Calculations on a bilayer of PtSSe (S-Pt-Se from the bottom) on GaS midway between AbbA BcA and AbbA CaB stacking (stacking listed bottom to top, anions in uppercase, layers strained to a common in-plane lattice constant) with rev-vdW-DF2 (remark: not checked against measurements; sensitive to the choice of valence shells) yield an energy relative to AbbA BcA stacking of 21.39 meV per unit cell and an interlayer spacing between the facing atomic planes of 3.076 Å.
Calculations on a bilayer of SnSSe (S-Sn-Se from the bottom) on GaSe in AbbA AbC stacking (stacking listed bottom to top, anions in uppercase, layers strained to a common in-plane lattice constant) with optB86b-vdW (remark: not checked against measurements; sensitive to the choice of valence shells) yield an energy relative to AbbA BcA stacking of 83.70 meV per unit cell and an interlayer spacing between the facing atomic planes of 3.738 Å.
With r2SCAN+rVV10, we obtain for a parallel bilayer of MgBr2 on GaSe midway between AbbA BcA and AbbA CaB stacking (stacking listed bottom to top, anions in uppercase, layers strained to a common in-plane lattice constant) (remark: not checked against measurements) an energy relative to AbbA BcA stacking of 11.99 meV per unit cell, an interlayer spacing between the facing atomic planes of 3.439 Å and an electrostatic potential step (vacuum above minus below) of 90.1 mV.
Calculations on a parallel bilayer of CdI2-type ZnCl2 on GaS in AbbA CaB stacking (stacking listed bottom to top, anions in uppercase, layers strained to a common in-plane lattice constant) with HSE06-D3(BJ) on r2SCAN+rVV10 geometries (remark: not checked against measurements; sensitive to the layer spacing, which this method didn't relax) yield an energy relative to AbbA BcA stacking of 0.03 meV per unit cell.